First-principles data

Bi4 cluster on freestanding monolayer MoS$_2$ with one in 16 top S atoms missing, minimum-energy configuration found, non-reacted with the surface by DFT-PBEsol (remark: the same calculation in r2SCAN+rVV10 missed its lab check; each separated part has a vacancy of its own) → average adatom–adatom binding energy per atom of the cluster, isolated-adatom reference (positive = attractive) -0.73 eV, adatom detachment energy (one atom, final state an isolated adatom) -0.06 eV, splitting energy into 2-atom + 2-atom adsorbed clusters 1.05 eV
supported Sn_4 cluster on θ-TaN(0001) terminated by a complete NH layer at the next N positions, minimum-energy configuration found, non-reacted with the surface by r²SCAN+rVV10 (remark: this method missed its lab check; the program warned about an electronic state; the slab's magnetism may be an artefact; an idealized termination) → average adatom–adatom binding energy per atom of the cluster, isolated-adatom reference (positive = attractive) -0.26 eV, adatom detachment energy (one atom, final state an isolated adatom) 0.59 eV, mean adsorption energy per atom relative to free atoms (positive = exothermic) 2.58 eV, splitting energy into 2-atom + 2-atom adsorbed clusters 0.98 eV
Ni_4 cluster supported on a MoTe$_2$ monolayer, minimum-energy configuration found, non-reacted with the surface by HSE06+D3(BJ)//r²SCAN+rVV10 (remark: the same calculation in r2SCAN+rVV10 missed its lab check; an atom lies within the surface; includes the cost of raising sunken adatoms to the surface; rests on an intact structure that is metastable against reacting with the surface; the flat form isn't level) → average adatom–adatom binding energy per atom of the cluster, isolated-adatom reference (positive = attractive) -0.29 eV
a 3-atom Pt cluster on Si(100)-(2×1), with one H on each dimer atom, lowest form found, including any reaction with the surface by rev-vdW-DF2 (remark: the same calculation in r2SCAN+rVV10 missed its lab check; an atom lies within the surface; another search's cluster is lower in this method; it reacts with the surface, and a lower structure may well be missing) → average adatom–adatom binding energy per atom of the cluster, isolated-adatom reference (positive = attractive) 0.47 eV
iron cluster (n = 3) on a bare RuO$_2$(110) substrate, minimum-energy configuration found, non-reacted with the surface by r²SCAN+rVV10 (remark: this method missed its lab check; rests on an intact structure that is metastable against reacting with the surface; the slab's magnetism may be an artefact) → average adatom–adatom binding energy per atom of the cluster, isolated-adatom reference (positive = attractive) 0.18 eV, adatom detachment energy (one atom, final state an isolated adatom) 0.42 eV, formation energy per metal atom (reference: bulk metal) 0.55 eV, mean adsorption energy per atom relative to free atoms (positive = exothermic) 4.34 eV
3-atom niobium cluster on the (0001) surface of titanium, minimum-energy configuration found, non-reacted with the surface by RPBE (remark: the same calculation in r2SCAN+rVV10 missed its lab check; the slab's magnetism may be an artefact) → average adatom–adatom binding energy per atom of the cluster, isolated-adatom reference (positive = attractive) 0.72 eV, adatom detachment energy (one atom, final state an isolated adatom) 1.16 eV, formation energy per metal atom (reference: bulk metal) 0.71 eV, mean adsorption energy per atom relative to free atoms (positive = exothermic) 5.68 eV
a 4-atom Fe cluster on hydroxylated monoclinic HfO2(-111), with 2.3 terminal OH and 2.3 bridging OH per nm², lowest form found, unreacted with the surface by HSE06+D3(BJ)//r²SCAN+rVV10 (remark: the same calculation in r2SCAN+rVV10 missed its lab check) → average adatom–adatom binding energy per atom of the cluster, isolated-adatom reference (positive = attractive) 0.42 eV, mean adsorption energy per atom relative to free atoms (positive = exothermic) 2.04 eV, splitting energy into 2-atom + 2-atom adsorbed clusters 0.71 eV
4-atom Sb cluster on the β-Si$_3$N$_4$(10-10) surface with NH$_2$ and NH groups at 4.5 and 4.5 per nm², respectively, minimum-energy configuration found, non-reacted with the surface by rev-vdW-DF2 (remark: the same calculation in r2SCAN+rVV10 missed its lab check) → average adatom–adatom binding energy per atom of the cluster, isolated-adatom reference (positive = attractive) 2.02 eV, adatom detachment energy (one atom, final state an isolated adatom) 2.94 eV, mean adsorption energy per atom relative to free atoms (positive = exothermic) 2.59 eV, splitting energy into 2-atom + 2-atom adsorbed clusters 2.26 eV